compound, space group, theory, result
Li17Zr9N17, "R3m, no. 160", DFT-HSE06, calculated electronic band gap 1.52 eV
TlIn2O3(OH)3, "Pmn2_1, no. 31", HSE06+D3, average volume per atom 10.2 A^3/atom